Simulation summary

According to RPBE, a single Mo adatom on fcc Co(111) has a nearest-neighbour distance to Co at the saddle point for the most facile hop of 2.19 angstrom, a hTS of the easiest hop (zero at the clean surface's outermost atom) of 1.67 angstrom, a q_Bader at the saddle point of the easiest hop of 0.36 e and a magnitude of the adatom's Hirshfeld spin moment at the transition state of the lowest-barrier hop of 1.07 Bohr magnetons.